Simulation summary

## tetragonal Pd₇GeSb₂ (I4/mmm)
DFT-r2SCAN results
Im ε_inter at ħω = 3 eV: 10
Im ε_inter at ħω = 5 eV: 6.3

## hexagonal Hf-Ir-Pd-Al compound Hf₃Ir₂PdAl₃ (P6̄2m)
DFT-r2SCAN results
Im ε_inter at ħω = 0.5 eV: 37
Im ε_inter at ħω = 0.75 eV: 17
Im ε_inter at ħω = 1 eV: 13
Im ε_inter at ħω = 1.25 eV: 31
Im ε_inter at ħω = 1.5 eV: 28
Im ε_inter at ħω = 2 eV: 25

## orthorhombic palladium zinc antimonide (Pd₈ZnSb₂) (Immm)
DFT-r2SCAN results
Im ε_inter at ħω = 0.5 eV: 54
Im ε_inter at ħω = 0.75 eV: 48
Im ε_inter at ħω = 1 eV: 43
Im ε_inter at ħω = 1.25 eV: 36
Im ε_inter at ħω = 1.5 eV: 27
Im ε_inter at ħω = 2 eV: 18

## rhombohedral Sc-Pt-Cu-Zn compound Sc₄Pt₂CuZn (R3̄m)
DFT-r2SCAN results
Im ε_inter at ħω = 0.5 eV: 69
Im ε_inter at ħω = 0.75 eV: 55
Im ε_inter at ħω = 1 eV: 23
Im ε_inter at ħω = 1.25 eV: 12
Im ε_inter at ħω = 1.5 eV: 7.6
Im ε_inter at ħω = 2 eV: 5.4

## orthorhombic Y-Ag-Ga compound YAgGa₂ (Pnma)
DFT-r2SCAN results
Im ε_inter at ħω = 3 eV: 21
Im ε_inter at ħω = 5 eV: 6.3

## TaCrMn4 (F-43m)
DFT-r2SCAN results
Im ε_inter at ħω = 0.5 eV: 106
Im ε_inter at ħω = 0.75 eV: 51
Im ε_inter at ħω = 1 eV: 49
Im ε_inter at ħω = 1.25 eV: 47
Im ε_inter at ħω = 1.5 eV: 40
Im ε_inter at ħω = 2 eV: 26

## ScRh2Ge (P4/mmm)
DFT-r2SCAN results
Im ε_inter at ħω = 3 eV: 15
Im ε_inter at ħω = 5 eV: 14

## tetragonal Au-Zn-Ga compound Au₂ZnGa (P4/mmm)
DFT-r2SCAN results
Im ε_inter at ħω = 3 eV: 8.7
Im ε_inter at ħω = 5 eV: 4.1

## Ca2LaZn2Si2 (R-3m)
r2SCAN+rVV10 results
Im ε_inter at ħω = 0.5 eV: 29
Im ε_inter at ħω = 0.75 eV: 30
Im ε_inter at ħω = 1 eV: 21
Im ε_inter at ħω = 1.25 eV: 16
Im ε_inter at ħω = 1.5 eV: 15
Im ε_inter at ħω = 2 eV: 15

## η-carbide Nb₃Cr₃C
DFT-r2SCAN results
Im ε_inter at ħω = 0.5 eV: 88
Im ε_inter at ħω = 0.75 eV: 100
Im ε_inter at ħω = 1 eV: 62
Im ε_inter at ħω = 1.25 eV: 39
Im ε_inter at ħω = 1.5 eV: 40
Im ε_inter at ħω = 2 eV: 36

## rhombohedral UOBr (R3̄m)
r2SCAN+rVV10 results
Im ε_inter at ħω = 3 eV: 0.91
Im ε_inter at ħω = 5 eV: 1.9

## orthorhombic europium rhodium boride (Eu₂Rh₅B₄) (Fmmm)
DFT-r2SCAN results
Im ε_inter at ħω = 3 eV: 10
Im ε_inter at ħω = 5 eV: 7.9

## HfRuZn11 (C2/m)
DFT-r2SCAN results
Im ε_inter at ħω = 3 eV: 18
Im ε_inter at ħω = 5 eV: 8.7

## orthorhombic chromium platinum boride (CrPtB) (Cmcm)
DFT-r2SCAN results
Im ε_inter at ħω = 3 eV: 17
Im ε_inter at ħω = 5 eV: 8.2

## orthorhombic scandium hafnium germanide (ScHfGe₂) (Amm2)
DFT-r2SCAN results
Im ε_inter at ħω = 3 eV: 15
Im ε_inter at ħω = 5 eV: 13

## tetragonal Mg-Pt-Cu-Zn compound MgPtCuZn (I4̄m2)
DFT-r2SCAN results
Im ε_inter at ħω = 3 eV: 11
Im ε_inter at ħω = 5 eV: 6.1